{"formula": "lanthanum yttrium nickel carbide (LaYNi2C4)", "sg": "#38", "xc": "r2SCAN meta-GGA", "volume [A^3/atom]": 13.0}
{"formula": "manganese cobalt nitride (Mn3CoN)", "sg": "#221", "xc": "r2SCAN meta-GGA", "volumetric mass density [g/cm3]": 6.55, "cohesive energy of the solid [eV atom⁻¹]": 4.14, "density of states at the Fermi level [per eV per atom]": 0.41}